| compound | space group | theory | remark | CBM effective mass [m_0] |
|---|---|---|---|---|
| Ca4MgSe5 | R-3m | mBEEF | - | 0.47 |
| Sr2ZnO2Cl2 | C2/m | PBEsol | - | 0.41 |
| ordered PbS0.2Se0.8 | I4/mmm | PBEsol | - | 0.13 |
| BaKSb | P63/mmc | PBEsol | doubtful: the gap is so narrow that the bands may be inverted | 0.27 |
| IrKRb2Br6 | Fm-3m | AM05 | - | 0.60 |
| TaTiVO6 | P42nm | HSE06 | doubtful | 2.32 |
| K2RuZnC6N6 | Fm-3m | LDA | - | 0.68 |
| Pt2HfS6 | C2/m | r2SCAN+D3(BJ) | doubtful | 0.81 |